LaGe [Cmcm]; r²SCAN; square root of the a-axis mean-square displacement of La at 298 K 0.087 Å; rms displacement of La along the b axis at 298 K 0.088 Å; rms displacement of La along c at 298 K 0.086 Å; square root of the a-axis mean-square displacement of Ge at 298 K 0.087 Å; rms displacement of Ge along the b axis at 298 K 0.113 Å; rms displacement of Ge along c at 298 K 0.087 Å
tetragonal In2SnTe [I-42d]; r2SCAN+rVV10; rms displacement of In along c at 298 K 0.147 Å; rms thermal displacement of In atoms normal to the c axis at 298 K 0.146 Å; rms displacement of Sn along c at 298 K 0.139 Å; rms thermal displacement of Sn atoms normal to the c axis at 298 K 0.139 Å; rms displacement of Te along c at 298 K 0.127 Å; rms thermal displacement of Te atoms normal to the c axis at 298 K 0.129 Å
V2MoF8 [C2/m]; r2SCAN+U; square root of the a-axis mean-square displacement of F at 298 K 0.115 Å; rms displacement of F along the b axis at 298 K 0.112 Å; rms displacement of F along c at 298 K 0.114 Å
orthorhombic Ag3TaSe2S2 [Cmm2]; r2SCAN+rVV10; square root of the a-axis mean-square displacement of Se at 298 K 0.138 Å; rms displacement of Se along the b axis at 298 K 0.163 Å; rms displacement of Se along c at 298 K 0.154 Å; square root of the a-axis mean-square displacement of S at 298 K 0.161 Å; rms displacement of S along the b axis at 298 K 0.134 Å; rms displacement of S along c at 298 K 0.148 Å
Pr2SiO4(CN2) [P-1]; r²SCAN; square root of the a-axis mean-square displacement of C at 298 K 0.075 Å; rms displacement of C along the b axis at 298 K 0.085 Å; rms displacement of C along c at 298 K 0.118 Å; square root of the a-axis mean-square displacement of O at 298 K 0.084 Å; rms displacement of O along the b axis at 298 K 0.092 Å; rms displacement of O along c at 298 K 0.084 Å
hexagonal Nb3S4 [P6_3/m]; r²SCAN; rms displacement of Nb along c at 298 K 0.087 Å; rms thermal displacement of Nb atoms normal to the c axis at 298 K 0.066 Å; rms displacement of S along c at 298 K 0.074 Å; rms thermal displacement of S atoms normal to the c axis at 298 K 0.075 Å
monoclinic Ba2LaPaO6 [P2_1/c]; r²SCAN; square root of the a-axis mean-square displacement of Ba at 298 K 0.093 Å; rms displacement of Ba along the b axis at 298 K 0.099 Å; rms displacement of Ba along c at 298 K 0.095 Å; square root of the a-axis mean-square displacement of La at 298 K 0.073 Å; rms displacement of La along the b axis at 298 K 0.072 Å; rms displacement of La along c at 298 K 0.075 Å
trigonal Sr3CoTi2O9 [P-3m1]; r2SCAN+U; rms displacement of O along c at 298 K 0.084 Å; rms thermal displacement of O atoms normal to the c axis at 298 K 0.083 Å